compound; space group; system; theory; remark; E_surf [J m⁻²]
triclinic Rb2Pb4O7(1-10) surface; P-1; -; r2SCAN; -; 0.5
hexagonal GdMgAu(21-31) surface; P-62m; -; r2SCAN; -; 1.1
trigonal CsMo3Cl7(2-1-14) surface; P-31c; -; r²SCAN+rVV10; -; 0.2
trigonal ordered KTe0.5S1.5(2-1-12) surface; P-3; -; r²SCAN+rVV10; -; 0.3
Sc6SiSe5; C2/m; (131) surface; r2SCAN; -; 0.6
LaGeSe3; P21/c; (10-2) surface; r2SCAN; -; 0.3
rhombohedral Ti4CN3(01-18) surface; R-3m; -; r2SCAN; -; 1.6
clinopyroxene ZnSiO3(130) surface; C2/c; -; r2SCAN; -; 1.0
MgCd3S4; P-4m2; (201) surface; r2SCAN; may be polar; 0.6
monoclinic Mn2Pd3Sn(010) surface; C2/m; -; r2SCAN; -; 1.3
BiSc8S4; I4/m; (110) surface; r²SCAN+rVV10; -; 0.9
Cu15Si4-type Li15Ge4(100) surface; -; -; r2SCAN; -; 0.8